DFT results

compound	case	theory	remark	result
4H-silicon carbide	O in an interstitial position paired with Al substituting for Si, 4H polytype, charge -1, on the Si site with 4 C at 1.88 to 1.89 Å, atom: Si with 1 O at 1.60 Å and 3 C at 1.83 to 1.84 Å, 1.6 Å from the defect	r²SCAN	-	ground-state q_Bader(Si) 2.85 e; Si Bader charge variation ΔQ with respect to the perfect lattice 0.12 e
CH₃ on Si-terminated NiSi₂(111)	-	r2SCAN+rVV10//rev-vdW-DF2	the same calculation in rev-vdW-DF2 missed its lab check	adsorption energy E_ads (negative = bound) -2.71 eV; E_form using CH₄ gas and H₂ gas as references -0.36 eV
aqueous cleavage of the Si-C bond of Si(OH)3-C2H5 (a cluster model of a low-k film, as made or after a plasma) by F⁻	3 additional explicit H₂O, etchant at 1 mol L⁻¹, associative reaction path	LC-ωPBE-D3(BJ)/SMD//B3LYP-D4	this method missed its lab check; the change with temperature is unreliable	log10 of the Eyring rate constant per bond (s⁻¹) at 80 °C and 1 M etchant -16.2
S substituting for Al at the coincidence interface of Al-terminated θ-CuAl2(001) with Ti(0001)	substituting on the most open Al site, one solute atom per 1.08 nm², matched at 3:15 surface cells, rotated by 15°, Ti strained by 0.1% and -3.6%	r²SCAN	not checked against measurements; an idealized interface, with no sites tried inside the Ti; the partner has distorted; a lower, rearranged form isn't counted; the host has moments that may be an artifact; the interface was relaxed in a higher electronic state; the solute relaxes over 1 Å off that site	E_seg vs. substitutional solute in bulk CuAl₂ (E_seg < 0: segregation favored) -1.53 eV
the intermediate in the aqueous cleavage of the Si-O bond of Si(OH)3-OSi(OH)3 (a cluster model of SiO2) by OH⁻	4 further explicit waters, etchant at 1 mol/L, associative path; at this point: adduct	ωB97M-V/SMD//B3LYP-D4	-	Wiberg bond order between the central Si and the leaving O 0.64; intrinsic atomic orbital (IAO) charge on the Si center 1.87 e; IAO atomic charge on the departing O atom -1.03 e
(2×1) reconstruction of clean Si(001)	band of the As-H stretch of AsH2 bonded to Si (the lower in wavenumber of 2 such; one mode per cell) at the reacting site after the step AsH3(g) → AsH2* + H* (at the two atoms of one dimer (bare Si and bare Ge)), supercell cross-section 2.4 nm²	rev-vdW-DF2	not checked against measurements; the product may have lower forms	IIR per cell (E ⊥ surface) 0.9 km/mol
amorphous SiO₂ with a methylated surface, used as a model of SiOCH, having 2.8 Si-CH₃ and 1.4 OH per square nanometer	reaction O-H* + Ru(EtCp)2 → O-Ru(EtCp)* + EtCpH (Ru(EtCp)2 = bis(ethylcyclopentadienyl)ruthenium) at a full inhibitor layer of HCOOH (bound by HCOOH + OH* → CHO2* + H2O; 1.4 per nm²), less one molecule per cell,, 1.45 nm² periodic slab, gas held at 10 Pa	transition-state theory on HSE06-D3(BJ)//r2SCAN+rVV10	not checked against measurements; one patch of a glass that a learned potential made; the slab may have a lower form; with estimated vibrations	Arrhenius activation energy at 250 °C, relative to the adsorbed state 2.56 eV; decadic logarithm of the rate coefficient in s⁻¹ for reaction out of the adsorbed state at 250 °C -11.5; decadic logarithm of the reverse reaction rate constant, k in s⁻¹, at 250 °C 8.3; Arrhenius activation energy for product desorption into the gas phase at 250 °C 1.12 eV; base-10 logarithm of the product desorption rate constant in s⁻¹ at 250 °C 8.4; log10 γ (γ = reaction probability per collision) at 250 °C -23.7
one O2 molecule on free-standing pristine graphene	in the physisorbed state	rev-vdW-DF2 on r2SCAN+rVV10 geometries	-	net magnetic moment 2 Bohr magnetons
reactant adduct in the vapor-phase protolysis step MoO₂Br₂ + CH₃OH → MoO₂(CH₃O)Br + HBr	S = 0	r2SCAN-D4//ωB97X-D3(BJ)	not checked against measurements	298 K enthalpy referenced to the isolated reactants -41.3 kJ mol⁻¹
baddeleyite-type hafnium oxide	Bi substituting for Hf, μ_tot(q = +1) = 0 μB, μ_tot(q = 0) = 1 μB	HISS + one-dimensional multiphonon theory with HSE06 coupling	one charge is never the lowest (negative U); other routes probably dominate; such values missed their lab check badly, and real capture can be far faster	direct MPE electron capture cross section at 300 K (initial charge +1) 1.2e-23 cm²
the B20 CoSi(001) / one sheet of graphene / B20 CoSi(001) junction	listed from the bottom up, matched at 4:15:4 surface cells, strained by up to 1.5%, each crystal's close-packed rows turned from the last one's by 7° then 7°, taking the sheet's zigzag rows	LDA + Landauer transport	the same calculation in r2SCAN missed its lab check on sharp joins of pure metals; an idealized interface; sensitive to the cell, as the crystal has few channels; its magnetic state is unsure; a lower structure may exist	AR_↑ 1260 fΩ m²; spin-down specific resistance 1270 fΩ m²
bare W(110)	reaction [S]* + MoCp2H2 → H* + [S]MoH(C5H5)2* (MoCp2H2 = bis(cyclopentadienyl)dihydridomolybdenum) at a full inhibitor layer of butanethiol (bound by BuSH → C4H9* + S* + ½ H2; 2.7 per nm²), 1.48 nm² cell	r2SCAN+rVV10	not checked against measurements	reaction energy from the separated reactants to the adsorbed products 0.17 eV; overall reaction energy, separated reactants to separated products 3.13 eV
thermal ALD of molybdenum films on Mo(110) from MoF₅, with HCOOH as the second reactant	doses: 10 Pa for 2 s then 100 Pa for 10 s, with 5 s purges	a mean-field microkinetic model on optB88-vdW//rev-vdW-DF2 (worse than guessing on published processes)	this model missed its lab check; saturation is unsure, as dense layers rebuild the surface; self-limited growth	net Mo GPC at 100 °C 0.68 atoms/nm²
amorphous ternary oxide containing indium and gallium in a mole ratio of 1 to 2	O atom (neighbours Ga at 1.89 Å (which has 4 O), Ga at 2.02 Å (5 O), In at 2.14 Å (5 O), In at 2.57 Å (5 O), In at 2.60 Å (6 O); 2.68 Å from the defect) at an O vacancy holding one H (charge -1; as H on metal; the missing O was bonded to 4 In; nearest metals In at 2.0 Å, In at 2.1 Å, In at 2.2 Å, In at 2.8 Å and Ga at 3.3 Å)	r2SCAN ΔSCF	not checked against measurements; a learned potential made the glass; metals trap two of the electrons, and in HSE06 such forms are almost never as stable as charge +1; without the cell's charged background, about 0.2 eV higher per unit of positive charge	O 1s core-level binding energy shift relative to the O average in the defect-free film -0.32 eV
pristine (001) facet of C54-type TiSi₂	surface Si atom (bonded to 2 Si and 3 Ti, and to F of the adsorbate; 0.1 Å below the adsorbate-free surface's top heavy atom) beside reacted WF6 (split into F4W (on Si and Ti), F (on Si and Ti) and F (on Ti)), adsorbate coverage of 0.64 per nm²	r2SCAN ΔSCF on r2SCAN+rVV10 geometries	its lab check passed, but had no case like this; the thin slab distorts; the surface is metastable, as it has a lower form; other products may be lower	EB(Si 2p3/2) (EF = 0, calibrated to one experimental line) 100.16 eV; XPS chemical shift of Si 2p3/2 from the substrate component 1.19 eV; Si 2p3/2 initial-state shift vs. the substrate line 1.16 eV; final-state relaxation term in BE(Si 2p3/2) − BE(substrate Si 2p3/2) 0.03 eV
non-crystalline Si₃N₄ with 4.3 surface NH₂ and 4.3 surface NH per square nanometer	reaction N-H* + HfCl4 → N-HfCl3* + HCl at a full inhibitor layer of CF3COOH (bound by CF3COOH + NH2* → C2O2F3* + NH3; 3.4 per nm²), 1.16 nm² periodic slab, gas held at 10 Pa	transition-state theory on optB88-vdW//r2SCAN+rVV10	not checked against measurements; from a constrained structure, not a true saddle; its edge-sharing tetrahedra may be unusually reactive; one patch of a glass that a learned potential made; the slab has a lower form; with estimated vibrations	base-10 logarithm of the per-site net rate in s⁻¹ at 150 °C, assuming no competing reactions -5.5; base-10 logarithm of the per-site net rate in s⁻¹ at 250 °C, assuming no competing reactions -4.8; base-10 logarithm of the per-site net rate in s⁻¹ at 350 °C, assuming no competing reactions -4.3